Ta₃Mo intermetallic [I4/mmm], V(Ta)⁰ (site 2 of 3), 32-atom cell by HSE06 -> density of states within about 0.4 eV of the Fermi energy 0.889 states/eV per atom
WPd3Cu2 [P4/mmm] by EAM (force field) (remark: doubtful: it relaxed to a cell whose proportions differ from the given one's by over 8%) -> shear modulus (VRH average) 39.24 GPa, polycrystalline Young's modulus (Hill) 108.6 GPa, stiffness matrix element C11 228.3 GPa, stiffness matrix element C12 94.95 GPa, stiffness matrix element C13 142.4 GPa, stiffness matrix element C33 185.7 GPa
SrRhBi intermetallic [P2₁/m] by PET-MAD-S 1.6 (machine-learned potential) -> formation enthalpy -0.6 eV per atom
Nb6CN5 [P-6m2], P substituting for N (site 2 of 3), 1 in 20 by HSE06 -> substitution energy 2.8 eV
Cr3Si-type Nb₃Al, Cr(Al), 1 in 16 by r2SCAN+rVV10 -> substitution energy 1.1 eV
zirconium tin platinum selenide ZrSnPtSe₆ [P3m1], Sb(Pt), 1 in 4 by r2SCAN+D3(BJ) -> unit-cell parameter a 3.778 Å, c-axis lattice parameter 17.93 Å, average distance from the dopant site to its 6 nearest neighbors 2.719 Å, volume change per atom 1.355 %
Cd2ZnS2Te [Imm2], (100) surface, 4.1 Å film by r2SCAN -> ionisation energy 5.7 eV
TiCo₂Al₂ intermetallic [I4/mmm], Nb(Ti), 1 in 5 by r2SCAN -> density of states within about 0.4 eV of the Fermi energy 0.745 states/eV per atom, spin polarisation near the Fermi level -41.93 %, net μ_spin per cell 16.74 μB, largest atomic spin magnetic moment 1.621 μB
Hf₂TaS₄Se₂ [P-1] by r2SCAN+D3(BJ) -> density of states within about 0.4 eV of the Fermi energy 0.290 states/eV per atom
YbCuAs2 [P4/nmm] by SOGGA -> density of states within about 0.4 eV of the Fermi energy 0.241 states/eV per atom
Sr₂Ni₃ intermetallic [P-3m1], (11-20)-oriented surface, 8.1 Å film by r2SCAN -> surface energy per unit area 1.0 J/m²
(001)-oriented PdTeI surface [P4₂/mmc], 8.4 Å film by r2SCAN+SOC -> E_vac − E_F 4.7 eV
(11-20)-oriented InAl₂B₂As₅ surface [R3m], 5.7 Å film by PBEsol -> surface energy per unit area 0.4 J/m²
Y₃Cu₂Zn₄ intermetallic [C2/m], (110)-oriented surface, 7.9 Å film by HSE06 -> density of states within about 0.2 eV of the Fermi energy 0.707 states/eV per atom
WMn₂ intermetallic [Fd-3m], Ti(Mn), 1 in 16 by r2SCAN -> substitution energy 0.1 eV
Y3GaSe2 [Immm], (010) surface, 8.6 Å film by PBEsol -> density of states within about 0.2 eV of the Fermi energy 0.469 states/eV per atom
zirconium tantalum antimonide Zr₅TaSb₂ [C2/c], Ta(Zr)⁰ (6-fold site), 32-atom cell, from the pure elements by r2SCAN -> E_f 1.0 eV
niobium cobalt telluride NbCoTe₂ [Cmce], freestanding sheet, 2 layers by r2SCAN+D3(BJ) -> density of states within about 0.2 eV of the Fermi energy 0.722 states/eV per atom
double perovskite Ba₂YSbO₆ by HISS -> calculated maximum gap around the Fermi energy 7.094 eV, calculated E_LUMO − E_HOMO 7.094 eV
hafnium zirconium titanium nitride Hf₃Zr₃Ti₂N₈ [Cm], V(N)⁰ (next to 2 Ti and 4 Zr), 48-atom cell, from the pure elements by r2SCAN+SOC -> E_f 3.4 eV
titanium tantalum germanide TiTa₂Ge₆, (001)-cut slab, about 14 Å thick ({0001} on the underlying hexagonal axes) by HSE06 -> calculated electronic band gap 0.0 eV
BaAu₄Bi intermetallic [F-43m], Ag(Au), 1 in 16 by PBEsol -> substitution energy 0.1 eV
Pd6SnTe2 [P-62m], (10-10) surface, 19.3 Å film by LDA -> density of states within about 0.2 eV of the Fermi energy 0.451 states/eV per atom
AgGa₂Al₅ intermetallic [C2/m], V(Ga)⁰, 32-atom cell, from the pure elements by r2SCAN+D4+SOC (remark: doubtful: it includes the strain energy of another functional's geometry) -> E_f 0.6 eV
zirconium sulfide ZrS [P4/nmm], (100)-oriented surface, 8.9 Å film by r2SCAN+SOC -> surface energy per unit area 1.3 J/m²
Au₃Cu intermetallic [C2/m], Hg(Au) (site 2 of 3), 1 in 24 by r2SCAN -> unit-cell parameter a 5.696 Å, b 5.688 Å, c-axis lattice parameter 8.530 Å, average distance from the dopant site to its 12 nearest neighbors 2.873 Å, volume change per atom 0.655 %
Rh₃Ga intermetallic [Pm-3m] by PET-OMat-S (machine-learned potential) -> softest optical mode frequency at q = 0 (negative if unstable) 131.3 1/cm
Ni₇Cu₂ intermetallic [P-31m], (11-20)-oriented surface, 6.4 Å film by LDA -> net magnetization 0.4 μB per atom
TiTaMoCo intermetallic [F-43m] by PBEsol -> ν_VRH 0.302, longitudinal wave velocity of the polycrystalline aggregate 5.643 km s⁻¹, v_t (polycrystal) 3.007 km s⁻¹, Θ_D (elastic) 410.3 K
MnIr2Ni6 [P-1], (010) surface, 8.5 Å film by PBEsol (remark: not the ground state; doubtful: the cell isn't fully relaxed) -> surface energy per unit area 2.9 J/m²
Nb₄V₂Mo₃ intermetallic [P-3m1], (10-10)-oriented surface, 7.8 Å film by r2SCAN -> mean distance to the closest neighbouring atom 2.588 Å, extent of the slab's atomic coordinates along the surface normal 6.306 Å, min. internuclear distance 2.464 Å
Pt₂AuCu₃Pd₂ intermetallic [Fmmm] by r2SCAN -> average distance from Pd to its 12 nearest neighbors 2.721 Å